La3Mg3Ru2 [C2/m, No. 12], (100) face | the study of adsorption in the RPA (on RPBE's orbitals and structures) | energy of on-top CO relative to the most favourable alternative site in the random-phase approximation: 0.00 eV
Pd5B2 [C2/c, No. 15], (100) face | the study of adsorption in the RPA (on RPBE's orbitals and structures) | energy of on-top CO relative to the most favourable alternative site in the random-phase approximation: -0.07 eV
PdPb2 [I4/mcm, No. 140], (110) face | the study of adsorption in the RPA (on RPBE's orbitals and structures) | energy of on-top CO relative to the most favourable alternative site in the random-phase approximation: -0.16 eV | ΔE_RPA (top − best non-top site) for H adsorption: 0.23 eV
TmNiC2 [Amm2, No. 38], (111) face | the study of adsorption in the RPA (on RPBE's orbitals and structures) | energy of on-top CO relative to the most favourable alternative site in the random-phase approximation: 0.09 eV
LiIr3 [Imm2, No. 44], (010) face | the study of adsorption in the RPA (on RPBE's orbitals and structures) | energy of on-top CO relative to the most favourable alternative site in the random-phase approximation: -0.25 eV
L12 Pt3Cd, (111) face | the study of adsorption in the RPA (on RPBE's orbitals and structures) | energy of on-top CO relative to the most favourable alternative site in the random-phase approximation: 0.19 eV | ΔE_RPA (top − best non-top site) for H adsorption: 0.29 eV
LaPt3Ga2 [P6/mmm, No. 191], (10-11) face | the study of adsorption in the RPA (on RPBE's orbitals and structures) | energy of on-top CO relative to the most favourable alternative site in the random-phase approximation: 0.01 eV
BaRuP [P4/nmm], (001) surface | the study of adsorption in the RPA (on RPBE's orbitals and structures) | energy of on-top CO relative to the most favourable alternative site in the random-phase approximation: 0.48 eV